Calculations on WPt9In2 in P4/mmm with DFT (r2SCAN) yield a 5p-projected electron count per In site in the occupied bands of 2.1 and a normalized first moment of the occupied In 5p projected density of states about E_F of -4.88 eV.